At the PBEsol level, the band of the rock of CH3 bonded to N (mixed with the rock of CH3 bonded to C; rock of CH2 bonded to C and N; the lower in wavenumber of 2 such; 4 modes per cell) at the reacting site before the step (O)2Hf(NEtMe)2* + H2O → (O)2Hf(NEtMe)(OH)* + HNEtMe (earlier: Hf(NEtMe)4 binds at O-H and loses NEtMe as HNEtMe, then the grafted group loses NEtMe as HNEtMe to another O-H) on amorphous SiO₂ with 4.1 OH/nm² (1.5 nm² cell) (remark: not checked against measurements; one small patch, and a learned potential made the glass) shows an IR intensity per cell from the dynamic dipole normal to the surface of 4.8 km/mol.
At the rev-vdW-DF2 level, the band of the bend of OH bonded to two Hf (the 2nd highest in wavenumber of 4 such; one mode per cell) at the reacting site after the step O-HfCl3* + H2O → O-HfCl2(OH)* + HCl (earlier: HfCl4 binds at O-H and loses Cl as HCl) on hydroxylated monoclinic HfO2(-111), with 2.3 terminal OH and 2.3 bridging OH per nm² (1.3 nm² cell) (remark: not checked against measurements; the product may have lower forms) shows an IR intensity per cell from the dynamic dipole normal to the surface of 61 km/mol.
At the PBEsol level, the band of the Pt-C stretch of CH3 bonded to Pt (one mode per cell) at the reacting site after the step Pt(MeCp)Me3 → Pt(MeCp)Me2* + Me* on Ru(0001), with a quarter layer of O in hcp hollows (2×2) (1.0 nm² cell) (remark: not checked against measurements; the product may have lower forms) shows an IR intensity per cell from the dynamic dipole normal to the surface of 0.1 km/mol.
At the r2SCAN+rVV10 level, the band of the antisymmetric C-H stretch of CH3 bonded to Si (6 modes per cell) at the reacting site after the step SiMe3(NMe2) → SiMe3* + NMe2* on bare Cu(111) (0.9 nm² cell) (remark: not checked against measurements; the product may have lower forms) shows an IR intensity per cell from the dynamic dipole normal to the surface of 20 km/mol.
At the PBEsol level, the band of the bend of GeH bonded to Ge and two Si (2 modes per cell) at the reacting site before the step CH3* + H* → CH4(g) (at two bonded surface atoms (Ge-CH3 and Ge-H)) on Si(110) covered with hydrogen except at the reacting site (1.3 nm² cell) (remark: not checked against measurements; rough, from few k-points) shows an IR intensity per cell summed over both in-plane directions of 450 km/mol.
According to PBEsol, the band of the bend of OH bonded to two Al and Ru (mixed with the bend of OH bonded to two Al; the 3rd highest in wavenumber of 3 such; 2 modes per cell) at the reacting site after the step O-H* + RuCp2 → O-Ru(C5H5)* + CpH on hydroxylated α-Al2O3(0001), with 15.3 bridging OH per nm² (1.4 nm² cell) (remark: not checked against measurements; the product may have lower forms) has an IR intensity per cell from the dynamic dipole normal to the surface of 40 km/mol.
At the PBEsol level, the band of the umbrella of CH3 bonded to C (mixed with the wag of CH2 bonded to C and O; 3 modes per cell) at the reacting site after the step O-H* + Si(OEt)4 → O-Si(OEt)3* + EtOH on amorphous InGaZnO4 with 6.9 OH per nm² (1.2 nm² cell) (remark: not checked against measurements; one small patch, and a learned potential made the glass; the product may have lower forms; rough, from few k-points) shows an IR intensity per cell summed over both in-plane directions of 41 km/mol.
At the rev-vdW-DF2 level, the band of the antisymmetric N-H stretch of weakly hydrogen-bonded NH2 bonded to Si (3 modes per cell) at the reacting site before the step N-H* + SiPh(OMe)3 → N-SiPh(OMe)2* + MeOH on (0001) surface of β-Si₃N₄ bearing 6.0 NH₂ and 6.0 NH per square nanometer (1.5 nm² cell) (remark: not checked against measurements) shows an IR intensity per cell from the dynamic dipole normal to the surface of 11 km/mol.
According to PBEsol, the band of the rock of CH3 bonded to Mo and Si (the 3rd highest in wavenumber of 3 such; one mode per cell) at the reacting site after the step SiHMe3 → SiMe3* + H* on clean Mo(110) surface (1.1 nm² cell) (remark: not checked against measurements; the product may have lower forms) has an IR intensity per cell from the dynamic dipole normal to the surface of 0.0 km/mol.
At the PBEsol level, the band of the symmetric Ga-N stretch of NH bonded to three Ga (7 modes per cell) on (101̄0) surface of GaN with one OH group bonded to each outermost gallium and one hydrogen atom to each outermost nitrogen (1.0 nm² cell) (remark: not checked against measurements; less sure, as it couples to atoms that were held) shows an IR intensity per cell from the dynamic dipole normal to the surface of 29 km/mol.
At the r2SCAN+rVV10 level, the band of the Ge-Cl stretch of Cl bonded to Ge (one mode per cell) at the reacting site after the step MoO2Cl2 → MoO2Cl* + Cl* on clean (100) face of germanium with p(2×2)-ordered buckled dimers (1.3 nm² cell) (remark: not checked against measurements; the product may have lower forms) shows an IR intensity per cell from the dynamic dipole normal to the surface of 3.8 km/mol.
According to rev-vdW-DF2, the band of the C-C stretch of CH bonded to two C and Ru (mixed with the bend of CH bonded to two C and Ru; the higher in wavenumber of 2 such; 4 modes per cell) at the reacting site after the step RuCp2 → C10H9Ru* + H* (RuCp2 dissociates at a C-H bond of a ring) on Ir(111) + 1/4 ML O (fcc hollows, 2×2) (1.0 nm² cell) (remark: not checked against measurements; the product may have lower forms) has an IR intensity per cell from the dynamic dipole normal to the surface of 3.3 km/mol.
At the PBEsol level, the band of the bend of NH bonded to three Al (mixed with the Mo-O stretch of O bonded to Mo; the highest in wavenumber of 3 such; one mode per cell) at the reacting site after the step O-H* + MoO2Cl2 → O-MoO2Cl* + HCl on (101̄0) surface of AlN with one OH group bonded to each outermost aluminum and one hydrogen atom to each outermost nitrogen (0.9 nm² cell) (remark: not checked against measurements; the product may have lower forms) shows an IR intensity per cell from the dynamic dipole normal to the surface of 6.8 km/mol.
At the rev-vdW-DF2 level, the band of the symmetric Mo-O stretch of O bonded to Mo and Ti (one mode per cell) at the reacting site after the step MoO2Cl* → MoO2* + Cl* (earlier: MoO2Cl2 dissociates at its bond to Cl) on bare TiO₂(101) (anatase) (1.2 nm² cell) (remark: not checked against measurements; the product may have lower forms) shows an IR intensity per cell from the dynamic dipole normal to the surface of 76 km/mol.
At the r2SCAN+rVV10 level, the band of the torsion of CH3 bonded to N (mixed with the skeletal bend at Hf bonded to C and three N; Hf-N stretch of N bonded to two C and Hf; the lower in wavenumber of 2 such; one mode per cell) at the reacting site after the step C-H* + Hf(NMe2)4 → C-Hf(NMe2)3* + HNMe2 on diamond(111) with 1 ML of H (one on each surface C atom) (0.9 nm² cell) (remark: not checked against measurements; the product may have lower forms; less sure, as it couples to atoms that were held) shows an IR intensity per cell from the dynamic dipole normal to the surface of 5.4 km/mol.